First-principles data

According to r2SCAN meta-GGA, LaNiSb (10-11) (No. 194) (non-spin-polarized) has an E_surf of 1.05 J m⁻².
According to r²SCAN+U+rVV10, the (001) surface of vanadium dioxide(B) has an E_surf of 0.76 J m⁻².
According to r2SCAN meta-GGA, chalcopyrite BeSnP2 (001) has an E_surf of 1.05 J m⁻².
At the r2SCAN meta-GGA level, Sr3Pd4Sb4 (107) (No. 71) shows an E_surf of 0.65 J m⁻².
According to r2SCAN meta-GGA, the (021) surface of HfGe2 (Cmcm) has an E_surf of 1.05 J m⁻².
According to r2SCAN meta-GGA, Ba24CoSn7O40 (101) (No. 82) has an E_surf of 0.77 J m⁻².
At the r2SCAN meta-GGA level, LuScTa2O8 (010) (No. 3) shows an E_surf of 1.01 J m⁻².
According to r2SCAN meta-GGA, Ho2Al3 (100) (No. 43) has an E_surf of 1.33 J m⁻².
At the r²SCAN+rVV10 level, Sc4ZrO (010) (No. 15) shows an E_surf of 1.63 J m⁻².
At the r2SCAN meta-GGA level, SrAcIn (10-12) (No. 194) shows an E_surf of 0.71 J m⁻².
At the r2SCAN meta-GGA level, the (110) surface of LiSb3O8 (C2/c) shows an E_surf of 1.18 J m⁻².
At the r2SCAN meta-GGA level, LaPt3 (221) (No. 221) shows an E_surf of 0.99 J m⁻².
At the r2SCAN meta-GGA level, Ac4GeTe3 (201) (No. 65) shows an E_surf of 0.50 J m⁻².
At the r2SCAN meta-GGA level, Fe2Ni5Ga (111) (No. 123) shows an E_surf of 2.27 J m⁻².
At the r2SCAN meta-GGA level, Tm2AlSi2 (110) (No. 71) shows an E_surf of 1.34 J m⁻².
According to r2SCAN meta-GGA, the (110) surface of Li2SnSiS4 (I-42m) has an E_surf of 0.34 J m⁻².